First-principles data

## Ni6Pt2Fe [C2/m, no. 12], (100) surface plane, 7.7-Å-thick slab
HSE06 results
electron work function: 4.3 eV

## NiNbAs [Pnma, no. 62], (001) surface plane, 10.8-Å-thick slab
HSE06 results
electron work function: 4.1 eV